Task: estimate the LDA (VWN) result for TiGaN2 (P4/mmm) (remark: doubtful: it includes the strain energy of another functional's geometry).
Answer: energy of mixing from GaN and TiN in the Fm-3m structure 164.9 meV/atom